BEEF-vdW run on IrCoGe2 (space group Fm-3m) finished: maximum local spin moment = 1.236 μB
TASK run on InAl3P4 (space group R3m) finished: theoretical largest Eg near the Fermi energy = 2.029 eV, theoretical energy gap between occupied and unoccupied states = 2.029 eV
WC run on (110) MoMn2Ga surface (space group P4/mmm), 4.2 Å film (remark: doubtful) finished: work function Φ = 4.56 eV
GGA-PBEsol run on ScPdAg (space group I4mm) finished: K0 = 120 GPa
optPBE-vdW run on (100) Nb8Mn surface (space group I4/mmm), 14.5 Å film finished: theoretical VBM–CBM gap = 0.00 eV
HSE run on Rb2CdSbH (space group P21/m), In substituting for Cd, 1 in 6 finished: theoretical largest Eg near the Fermi energy = 0.843 eV, theoretical energy gap between occupied and unoccupied states = 0.843 eV, net spin magnetic moment per cell = 1 μB, maximum local spin moment = 0.057 μB
r²SCAN run on CdZnO2 (space group Cmmm) finished: unit cell dimension a = 7.892 angstrom, lattice parameter b = 8.715 angstrom, unit-cell parameter c = 3.382 angstrom
GGA-PBEsol run on (11-20) Ru5Ni3 surface (space group P3m1), 5.3 Å film finished: E_surf = 3.30 J m⁻²
GGA-PBEsol run on RuPt14Pd (space group P4/mmm), neutral Ru-on-Pt antisite (site 1 of 5), 32-atom cell, from the pure elements finished: formation energy E_f = 0.04 eV
r²SCAN run on Hf2NiCu3Ga2 (space group P3m1), neutral Cu antisite on the Ga site (next to 6 Cu), 32-atom cell finished: D(E) averaged from about 0.4 eV below to about 0.4 eV above EF = 0.444 states/eV per atom
PBEsol+U run on ilmenite-type ZnGeO3 (space group R-3), Mn dopant on a Zn site, 1 in 8 finished: net spin magnetic moment per cell = 5.001 μB, maximum local spin moment = 4.599 μB
r²SCAN run on Sc3Cu2Ga9 (space group Immm), neutral interstitial Cu, 42-atom cell, from the pure elements finished: formation energy E_f = 1.25 eV